DFT results

Within DFT (LDA), RbNiBiF₆ in P3, trigonal is found to have a magnetization M of 0.22 μB per atom.